alpha-calcium borohydride(011) surface (Fddd), terminated by B over 3 H / r2SCAN / γ_surf: 0.20 J/m^2
Sr4Mg3Ag (P4/mmm), (104) surface, ending in Sr4Mg3Ag over Sr4Mg3Ag / r2SCAN / γ_surf: 0.52 J/m^2
ZrNi4Zn (F-43m), (110) surface, ending in half a plane of Ni over ZrNi2Zn / r2SCAN / γ_surf: 2.27 J/m^2
CsCl-type AuZn(111) surface, terminated by a half-occupied layer of Au over Zn / r2SCAN / γ_surf: 0.95 J/m^2
monoclinic ZnMoF5(001) surface (C2/c), terminated by a half-occupied layer of ZnF over F / r2SCAN+U / γ_surf: 0.98 J/m^2
monoclinic CuNb3O8(10-1) surface (P2_1/c), terminated by 4 O over Nb / r2SCAN / γ_surf: 0.88 J/m^2
tetragonal PtB (platinum monoboride) (I4/mmm), (112) slab, terminated by B over 2 Pt / r2SCAN / γ_surf: 1.73 J/m^2
hexagonal AgF (silver fluoride) (P6_3/mmc), (0001) slab, terminated by a half-occupied layer of F over Ag / r2SCAN / γ_surf: 0.58 J/m^2
B2 VRu(110) surface, terminated by VRu over VRu / r2SCAN / γ_surf: 2.61 J/m^2
Ag2CuP4O12 (C2/c), (001) surface, ending in O over O and P / r2SCAN / γ_surf: 0.41 J/m^2
trigonal P (phosphorus) (P-3m1), (0001) slab, terminated by P over P / r2SCAN+rVV10 / γ_surf: 0.14 J/m^2
monoclinic Ni2Si(P2O7)2(001) surface (C2/c), terminated by O over O and P / r2SCAN+U / γ_surf: 1.04 J/m^2
LaCo4B (P6/mmm), (11-22) surface, ending in Co over 2 Co / r2SCAN / γ_surf: 1.66 J/m^2
monoclinic PbBiO(AsO4) (C2/m), (11-1) slab, terminated by Pb over O / r2SCAN / γ_surf: 0.31 J/m^2
double perovskite lanthanum nickel manganite(111) surface (P2_1/c), terminated by 2 O over 2 O and O / r2SCAN+U / γ_surf: 1.35 J/m^2
double perovskite Ca2FeReO6(010) surface, terminated by a half-occupied layer of O over a half-occupied layer of O, Ca, O, FeRe, O, Ca, 2 O, 2 O and Ca / r2SCAN / γ_surf: 1.02 J/m^2